{"compound": "RhPd2 intermetallic", "space_group": "I4/mmm", "system": "Ru on the Rh site (Ru(Rh)), 1 in 9", "method": "GGA-PBEsol", "remark": "doubtful", "net spin magnetization integrated over the cell [μ_B]": 7.122}
{"compound": "barium calcium selenide Ba3CaSe4", "space_group": "Cmmm", "system": "Sb on the Se site (Sb(Se)) (next to 5 Ba and 1 Ca), 1 in 16", "method": "r²SCAN+rVV10", "net spin magnetization integrated over the cell [μ_B]": 1, "highest spin moment of any atom [μ_B]": 0.523}
{"compound": "GaAlSeS", "space_group": "P-3m1", "system": "neutral Ga vacancy defect (Vac(Ga)), 32-atom cell", "method": "rVV10", "remark": "doubtful", "net spin magnetization integrated over the cell [μ_B]": 0.337, "highest spin moment of any atom [μ_B]": 0.031}
{"compound": "cadmium zinc selenide Cd5ZnSe6", "space_group": "P3m1", "system": "neutral Zn on the Se site (Zn(Se)) (site 5 of 6), 36-atom cell", "method": "HLE16", "net spin magnetization integrated over the cell [μ_B]": 1.993, "highest spin moment of any atom [μ_B]": 0.232}
{"compound": "wolframite-type NiMoO4", "system": "Au on the Mo site (Au(Mo)), 1 in 4", "method": "TM", "remark": "not the ground state", "net spin magnetization integrated over the cell [μ_B]": 7, "highest spin moment of any atom [μ_B]": 1.546}
{"compound": "Ni2SiO4 spinel", "system": "B on the Ni site (B(Ni)), 1 in 8", "method": "r²SCAN", "net spin magnetization integrated over the cell [μ_B]": 13, "highest spin moment of any atom [μ_B]": 1.687}
{"compound": "Rb5NaO2Te", "space_group": "P4/mmm", "system": "Cl on the Te site (Cl(Te)), 1 in 4", "method": "GGA-PBEsol", "remark": "doubtful: the moment doesn't fit the electron count, so bands are partly filled on this k-mesh", "net spin magnetization integrated over the cell [μ_B]": 0.750, "highest spin moment of any atom [μ_B]": 0.009}
{"compound": "chromium aluminum fluoride CrAlF6", "space_group": "R-3", "system": "Hg on the Al site (Hg(Al)), 1 in 4", "method": "r²SCAN+rVV10", "net spin magnetization integrated over the cell [μ_B]": 11, "highest spin moment of any atom [μ_B]": 2.537}
{"compound": "Bi2S2Se", "space_group": "Immm", "system": "As on the Se site (As(Se)), 20% As", "method": "GGA-PBEsol", "net spin magnetization integrated over the cell [μ_B]": 0.999, "highest spin moment of any atom [μ_B]": 0.265}
{"compound": "cubic BaZrO3", "system": "Rh on the Zr site (Rh(Zr)), 1 in 7", "method": "r²SCAN", "net spin magnetization integrated over the cell [μ_B]": 1, "highest spin moment of any atom [μ_B]": 0.661}
{"compound": "Zn4Se3Te", "space_group": "Pmm2", "system": "Bi substituting for Te, 1 in 4", "method": "rVV10", "remark": "doubtful: the moment doesn't fit the electron count, so bands are partly filled on this k-mesh", "net spin magnetization integrated over the cell [μ_B]": 0.556, "highest spin moment of any atom [μ_B]": 0.101}
{"compound": "ferroelectric LiNbO3", "space_group": "R3c", "system": "Zn substituting for Li, 1 in 8", "method": "r²SCAN0", "remark": "doubtful", "net spin magnetization integrated over the cell [μ_B]": 0.500, "highest spin moment of any atom [μ_B]": 0.095}
{"compound": "cinnabar-type HgSe", "space_group": "P3221", "system": "Re on the Hg site (Re(Hg)), 1 in 12", "method": "HSE", "net spin magnetization integrated over the cell [μ_B]": 1, "highest spin moment of any atom [μ_B]": 0.996}
{"compound": "SrGe2O5", "space_group": "C2/c", "system": "Rb substituting for Sr, 1 in 4", "method": "TASK", "net spin magnetization integrated over the cell [μ_B]": 1, "highest spin moment of any atom [μ_B]": 0.637}
{"compound": "tin titanium oxide Sn2TiO4", "space_group": "P42/mbc", "system": "As on the O site (As(O)) (next to 1 Sn and 2 Ti), 1 in 16", "method": "DFT-LDA", "remark": "doubtful", "net spin magnetization integrated over the cell [μ_B]": 0.292, "highest spin moment of any atom [μ_B]": 0.119}
{"compound": "indium gallium nitride InGaN2", "space_group": "Cc", "system": "Cd on the In site (Cd(In)) (site 1 of 2), 1 in 12", "method": "GGA-PBEsol", "remark": "doubtful", "net spin magnetization integrated over the cell [μ_B]": 0.437, "highest spin moment of any atom [μ_B]": 0.075}